Ge6SSe5 (P2/m); PBE; average nearest-neighbor distance at the 6-coordinate Ge site 2.814 angstrom
GeSSe (P21/m); PBE+D3(BJ); average nearest-neighbor distance at the 6-coordinate Ge site 2.494 angstrom
GeZn6O7 (C2/m); PBE; average nearest-neighbor distance at the 6-coordinate Ge site 2.320 angstrom
Ge4HfO8Sn (P2/m, no. 10); r²SCAN; average nearest-neighbor distance at the 6-coordinate Ge site 2.507 angstrom
ZrGe3O8 (Cm); PBEsol; average nearest-neighbor distance at the 6-coordinate Ge site 1.917 angstrom
ordered Sn0.25Ge0.75O2 (C2/m, no. 12); PBE; average nearest-neighbor distance at the 6-coordinate Ge site 1.932 angstrom
GeO7Si2Zn (C2, no. 5); PBEsol; average nearest-neighbor distance at the 6-coordinate Ge site 1.897 angstrom